{"compound": "amorphous InGaZnO4 (cooled at 3 K/ps)", "system": "O atom (neighbours Ga at 1.94 Å (which has 5 O), Zn at 2.01 Å (4 O), In at 2.06 Å (4 O); 2.79 Å from the defect) at an O vacancy (charge 0; the missing O was bonded to 1 Ga and 2 Zn; nearest metals Ga at 1.4 Å, Zn at 1.8 Å, Zn at 1.9 Å, Ga at 2.9 Å and Ga at 3.0 Å), 1 eV broadening, energy scale calibrated to ZnO's measured peak", "method": "r2SCAN with half a core hole", "remark": "such values missed their lab check; a learned potential made the glass", "O K-edge onset energy (σ = 0.25 Mb) [eV]": 530.79, "absorption-weighted mean photon energy ⟨E⟩ at the O K edge from 528 to 548 eV [eV]": 538.74, "O K-edge XAS peak position (1st of 2 peaks) [eV]": 534.8, "O K-edge XAS peak position (peak 2 of 2) [eV]": 539.9}